compound  space group  case  measured  method  result
PdTl2  I4/mcm  -  -  r²SCAN  crystal density 12.66 g/cc; formation energy with respect to competing phases 3 meV per atom; cohesion energy 2.92 eV per atom; total DOS at the Fermi energy 0.40 per eV per atom
TlCrSnS4  Pm  -  -  r2SCAN+rVV10  V/N 24.2 Å^3/atom
Sc2MoC2N  P63/mmc  -  -  PBEsol  logarithmic average phonon frequency ω_log 22.1 meV; London magnetic penetration depth of the defect-free crystal 90 nm; ξ_clean 4 nm; relative width of the superconducting gap distribution on the Fermi surface 40 %; λ⟨ω²⟩ 2172 meV²
PbBeGeO4  Cm  -  -  r²SCAN  crystal density 6.16 g/cc
LiMgPt2Sb2  P-4m2  -  -  PBEsol  heat of formation -0.63 eV per atom
LiRhH  P4/mmm  -  -  vdW-DF-cx  crystal density 6.72 g/cc; formation energy with respect to competing phases 159 meV per atom; total DOS at the Fermi energy 0.46 per eV per atom
α-ThSi2-type lanthanum disilicide  -  -  formation enthalpy -183 kJ/mol (298 K)  r²SCAN  heat of formation -0.70 eV per atom
LuRhH3  Pm-3m  -  -  linear response in PBEsol  dimensionless e-ph coupling constant 0.72
KBeBO3  P21  -  -  r2SCAN+rVV10  heat of formation -2.64 eV per atom
Rh4SiP  P4/mmm  -  -  r²SCAN  calculated bandgap 0.00 eV
CuGaAl  F-43m  -  -  anisotropic Eliashberg theory in r2SCAN  superconducting transition temperature from anisotropic Eliashberg theory with the r2SCAN functional 0.0 K
InTaSe2  P-6m2  -  -  r2SCAN+rVV10  magnetic moment per atom 0.00 μ_B/atom
NaSn  P4/mmm  -  -  PBEsol  calculated bandgap 0.00 eV
Lu2CdIn4Sn  I4/mmm  -  -  r2SCAN+rVV10  ⟨σ_abs⟩/V over the 700–1350 nm band for a small sphere in H₂O 3.2 μm² per μm³; ⟨σ_abs⟩/V over the 400–700 nm band for a small sphere in H₂O 12.6 μm² per μm³
ScRh6Ir  Fm-3m  wavelength: 633, thickness: 10  -  PBEsol  C*ab 8; solar absorptance of a flat surface 21 %; visible light transmittance of a film 10 nm thick 15 %; spectral bandwidth of optical hyperbolicity 0.00 eV; difference in %R between polarizations (λ = 633 nm) 0 points; ⟨σ_abs⟩/V over the 400–700 nm band for a small sphere in H₂O 10.6 μm² per μm³
Ba(BH4)Br  R3m  -  -  r2SCAN+rVV10  static k value 7.6